DFT results

| crystal | case | method | remark | result |
|---|---|---|---|---|
| Zn/Hf co-substituted wurtzite GaN with cation-site fractions of 16.7% Zn and 16.7% Hf | zero external stress, random alloy modelled by one Ga32Zn8Hf8N48 SQS, no domain walls | r²SCAN | not checked against measurements | e33 1.47 C m⁻²; e31 -0.48 C m⁻²; e15 -0.25 C m⁻²; e31,f piezoelectric coefficient of a substrate-clamped film -1.08 C m⁻² |
| hydroxylated α-Al2O3 (0001) facet with bridge-bonded OH at a surface concentration of 15.3/nm² | surface Al atom (bonded to 5 O; 1.4 Å below the adsorbate-free surface's top heavy atom) beside the adsorbed product of the step O-MoCl4* + H2O → O-MoCl3(OH)* + HCl (earlier: MoCl5 binds at O-H and loses Cl as HCl), surface concentration Γ = 0.73 nm⁻² | r²SCAN ΔSCF on r²SCAN+rVV10 geometries | its lab check passed, but had no case like this; the product may have lower forms | Al 2p3/2 BE shift from the substrate signal 0.37 eV; Al 2p3/2 CLS in the initial-state approximation, relative to the substrate peak 0.23 eV; Al 2p3/2 final-state shift vs. the substrate line 0.14 eV |
| a-InGaZnO (In:Ga:Zn = 10:1:1) | O atom (neighbours Ga at 1.89 Å (which has 4 O), In at 2.14 Å (5 O), In at 2.26 Å (5 O), Zn at 2.28 Å (4 O); 2.5 Å from the defect) at an O vacancy holding one H (charge +1; as H on metal; the missing O was bonded to 2 In, 1 Ga and 1 Zn; nearest metals In at 2.1 Å, Zn at 2.2 Å, In at 2.2 Å, Ga at 2.4 Å and In at 3.6 Å) | LAK ΔSCF on r²SCAN geometries | not checked against measurements; a learned potential made the glass; without the cell's charged background, about 0.2 eV higher per unit of positive charge | XPS chemical shift ΔEb of the O 1s level relative to its mean in the defect-free film 0.79 eV |
| near-interface Si dangling bond with three O neighbours in SiO2 on the polar 4H-SiC surfaces | 4.6 Å into the amorphous SiO2 from interface 1, the Si face, (0001), of 4H-SiC against SiO2, total charge 0, reaction: Si-H + HCl → Si-Cl + H2 | r²SCAN+rVV10 + transition-state theory with a kT/h prefactor | one path at one site in one model; the products have a lower arrangement; not checked against measurements | log10 of the backward rate constant in s⁻¹, including ZPE correction, at 125 °C -16.6; log10 of the backward rate constant in s⁻¹, including ZPE correction, at 400 °C -4.3 |
| a-InGaZnO (In:Ga:Zn = 1:1:2) | O atom (bonded to 1 In, 1 Ga and 1 Zn; to 1 In, 1 Ga and 2 Zn without the defect; 2.06 Å from the defect) at interstitial H (charge +1; as a hydroxyl; nearest metals In at 2.5 Å, Zn at 2.5 Å, Zn at 2.5 Å, Ga at 2.9 Å and In at 3.2 Å) | LAK on r²SCAN geometries | such values missed their lab check; a learned potential made the glass; the sign means little, as η is near 1 | C_Q (e²qQ/h) of ¹⁷O 4.08 MHz |
| CO overlayer on CoSi(100) with both Co and Si exposed | supercell area of 1.17 nm² | r²SCAN+rVV10//rev-vdW-DF2 | not checked against measurements; the slab's lower magnetic state isn't used | mean adsorption energy per adsorbate at 0.9 per nm² (negative values mean binding) -2.26 eV; mean adsorption energy per adsorbate at 3.4 per nm² (negative values mean binding) -2.27 eV; mean adsorption energy per adsorbate at 5.1 per nm² (negative values mean binding) -2.28 eV; mean adsorption energy per adsorbate at 6.0 per nm² (negative values mean binding) -2.06 eV; mean adsorption energy per adsorbate at 8.5 per nm² (negative values mean binding) -1.62 eV; mean adsorption energy per adsorbate at 10.2 per nm² (negative values mean binding) -1.43 eV |
| hydroxylated (001) surface of monoclinic HfO2 with 7.6 bridging OH groups per nm² | C atom (in C9H24HfN3; bonded to 2 H, N and C; one of 3 alike) of the adsorbed product of the step O-H* + Hf(NEtMe)4 → O-Hf(NEtMe)3* + HNEtMe, surface concentration Γ = 0.95 nm⁻² | r²SCAN ΔSCF on r²SCAN+rVV10 geometries | its lab check passed, but had no case like this; the product may have lower forms | C 1s core ionization energy (relative to the vacuum level of the surface with no adsorbate, calibrated using one experimental peak) 290.36 eV |
| rock-salt magnesia | H_i-Al_Mg complex, charge 0, atom: Al with 6 O at 1.79 to 2.02 Å, part of the defect | r²SCAN ΔSCF | such values missed their lab check, which had only other elements | Al 2p XPS chemical shift vs. Al on the Mg site (q = +1) -0.76 eV; initial-state contribution to the Al 2p core-level shift relative to substitutional Al on the Mg site in charge state +1 -0.76 eV; final-state relaxation contribution to the Al 2p BE shift (reference: Al on the Mg sublattice at charge +1) 0.00 eV |